{"compound": "Ge1 Mn1 Sn1", "space_group": "P4/nmm", "system": "(100) slab, thickness t = 8.6 Å", "method": "WC", "remark": "not the ground state; doubtful: it includes the strain energy of another functional's geometry", "specific surface energy [J m-2]": 0.88}
{"compound": "ZrP2 (zirconium diphosphide)", "space_group": "Pnma", "system": "(010) slab, thickness t = 5.3 Å", "method": "optB88-vdW", "ionization potential (IP) [eV]": 4.15}
{"compound": "HfZr2CN2", "space_group": "I4mm", "system": "(110) surface, 9.2 Å film", "method": "DFT-PBE", "work function [eV]": 2.56}
{"compound": "MoTe2 (molybdenum ditelluride)", "system": "2D sheet", "method": "DFT-PBEsol", "CBM depth below vacuum [eV]": 3.86}
{"compound": "B2 LuIr", "space_group": "Pm-3m", "method": "BLYP", "remark": "doubtful", "mean density of states in a window of roughly ±0.4 eV centred on EF [states/eV per atom]": 0.349}
{"compound": "Pb4 Se1 Sn1 Te4", "space_group": "Imm2", "method": "DFT-PBE", "cell volume per atom [Å3/atom]": 33.8}
{"compound": "In1 O3 Sc1", "space_group": "C2/m", "system": "(100) slab, thickness t = 11.5 Å", "method": "LAK", "ionization potential (IP) [eV]": 6.44}
{"compound": "ordered Al0.5Ga0.5N", "space_group": "P3m1", "system": "(11-20) slab, thickness t = 9.4 Å", "method": "DFT-PBE", "ionization potential (IP) [eV]": 5.82}
{"compound": "Ti (titanium)", "space_group": "Fm-3m", "method": "revPBE", "mean density of states in a window of roughly ±0.2 eV centred on EF [states/eV per atom]": 1.634, "average band velocity magnitude at EF [10⁵ m/s]": 3.546}
{"compound": "GeC (germanium carbide)", "space_group": "C2", "system": "Ga_Ge (site 1 of 3), 1 out of 15", "method": "DFT-PBE", "a-axis length [Å]": 4.203, "b-axis lattice constant [Å]": 20.61, "c lattice constant [Å]": 2.718, "average of the 2 shortest interatomic distances from the doping site [Å]": 2.020, "volume change per atom [%]": -0.644}
{"compound": "Br1 Cl1 H2 Sr2", "space_group": "P4mm", "system": "V_H^{0}, 24 atoms/cell", "method": "PBEsol+D3(BJ)", "net μ_spin per cell [μ_B]": 0.999, "largest local magnetic moment (spin contribution) [μ_B]": 0.054}
{"compound": "fluorite-type cobalt disilicide", "system": "(111) slab, thickness t = 15.5 Å", "method": "DFT (LDA)", "remark": "doubtful: it includes the strain energy of another functional's geometry", "specific surface energy [J m-2]": 1.74}